DFT results

MACE-MPA-0 (machine-learned potential) predicts that Ba4Se2STe in Pmmm, no. 47 has a formation energy of -1.98 eV/atom.
hybrid DFT (HSE06) gives TlLiMg3O4 in Cm, no. 8 a calculated band gap of 3.87 eV.
PBEsol+SOC predicts that V2Fe in Fmmm, no. 69 has an electronic DOS in a window of about ±0.2 eV centered on the Fermi energy of 0.995 states/eV per atom, a highest spin magnetic moment among all atomic sites of 1.498 μ_B and a maximum absolute local orbital moment of 0.029 μ_B.
PET-MAD-S 1.6 (machine-learned potential) predicts that SrPb2S3 in P-3m1, no. 164 has a K_0 of 54 GPa.